DFT results

[r2SCAN] α-AlF₃, hafnium at the aluminum position (HfAl) (remark: this charge state isn't settled): distance from the Hf atom to its nearest neighbour, F (charge +1) = 1.95 Å, displacement of the Hf atom from the lattice site (charge +1) = 0.02 Å, distance from the Hf atom to its nearest neighbour, F (charge 0) = 2.04 Å, displacement of the Hf atom from the lattice site (charge 0) = 0.00 Å, distance from the Hf atom to its nearest neighbour, F (charge -1) = 1.93 Å, displacement of the Hf atom from the lattice site (charge -1) = 0.55 Å